{"formula": "phosphorene on WSTe", "xc": "r2SCAN+rVV10 with HSE06 band edges", "remark": "this method failed a lab check: barrier for holes", "VBO (WSTe relative to phosphorene) [eV]": 0.692}